{"compound": "GdGa", "space_group": "Cmcm", "method": "GGA-PBEsol", "current-weighted electron mean free path at 300 K [nm]": 2.9, "spin polarisation of the current towards the majority spin [%]": 23}
{"compound": "In₂Ca₅P₆", "space_group": "Pbam, orthorhombic", "system": "at T = 600 K", "method": "r²SCAN", "κ_L [W/(m K)]": 1.5, "κ_lat without phonon-isotope scattering [W/(m K)]": 1.5, "lattice contribution to the thermal conductivity with 100 nm grains [W/(m K)]": 1.2, "thermal diffusivity due to phonons [mm²/s]": 0.87, "isochoric heat capacity per unit volume [MJ/(m³ K)]": 1.73, "anharmonic phonon linewidth as a percentage of phonon frequency (weighted by heat capacity)": 4.1}
{"compound": "tetragonal rutile SnO₂", "system": "at T = 300 K", "method": "r²SCAN", "median phonon mean free path for heat conduction [nm]": 80, "median group velocity of heat-carrying phonons [km/s]": 3.7, "median lifetime of the phonons responsible for heat conduction [ps]": 19}
{"compound": "PtSeS", "space_group": "P3m1, trigonal", "method": "r2SCAN+rVV10", "rms displacement of Pt along c at 298 K [Å]": 0.086, "rms vibrational amplitude of platinum in a direction perpendicular to c at 298 K [Å]": 0.058, "rms displacement of Se along c at 298 K [Å]": 0.086, "rms vibrational amplitude of selenium in a direction perpendicular to c at 298 K [Å]": 0.070, "rms displacement of S along c at 298 K [Å]": 0.088, "rms vibrational amplitude of sulfur in a direction perpendicular to c at 298 K [Å]": 0.074}
{"compound": "BiScTe3", "space_group": "R3m", "system": "holes", "method": "HSE06 with spin–orbit coupling", "thermopower S with 1e+18 carriers/cm³ at 900 K [uV/K]": 23, "thermopower S with 1e+19 carriers/cm³ at 900 K [uV/K]": 62, "thermopower S with 1e+20 carriers/cm³ at 900 K [uV/K]": 157}
{"compound": "ZnZr₃O", "space_group": "Cmcm, orthorhombic", "method": "r²SCAN", "electrical resistivity at 300 K [μΩ·cm]": 55.0}
{"compound": "Cd₃Se₂S", "space_group": "Cc, monoclinic", "system": "electron transport", "method": "r2SCAN with spin–orbit coupling", "thermopower S with 1e+18 carriers/cm³ at 300 K [uV/K]": -223, "thermopower S with 1e+19 carriers/cm³ at 300 K [uV/K]": -77, "thermopower S with 1e+20 carriers/cm³ at 300 K [uV/K]": -22}
{"compound": "CrScTeO₆", "space_group": "P3̄1c, trigonal", "method": "r2SCAN+U", "E_f [eV/atom]": -2.33}